Computed values

| compound | space group | case | theory | remark | result |
|---|---|---|---|---|---|
| La2Ti2O7 | P21 | - | r2SCAN | - | average on-site IFC (La) 180 N/m; average on-site IFC (Ti) 376 N/m; average on-site IFC (O) 183 N/m |
| La3AuGeS7 | No. 173 | - | r2SCAN | - | piezoelectric stress coefficient e33 maximized over crystal orientation 0.50 C m⁻²; maximum longitudinal piezoelectric strain coefficient 9.4 pC/N; maximum shear piezoelectric coefficient d 12.9 pC/N; hydrostatic piezoelectric strain coefficient (magnitude) 1.6 pC/N; maximum longitudinal g coefficient 60.6 mV m/N; maximum thickness-mode electromechanical coupling coefficient k_t² 1.6 % |
| CoSb2O4 | No. 84 | at 300 K | r2SCAN+U | - | intragrain lattice thermal conductivity along a for a grain size of 100 nm 1.9 W/(m·K); κL ∥ b (within one 100 nm grain) 1.9 W/(m·K); κL ∥ c (within one 100 nm grain) 2.6 W/(m·K) |
| lithium trihydrogen selenite | No. 7 | - | r2SCAN | signs depend on the cell's orientation | second-harmonic generation coefficient d33 -1.55 pm/V; second-harmonic generation coefficient d11 0.60 pm/V; second-harmonic generation coefficient d31 0.35 pm/V; second-harmonic generation coefficient d13 0.33 pm/V; second-harmonic generation coefficient d32 0.23 pm/V; second-harmonic generation coefficient d12 -0.15 pm/V |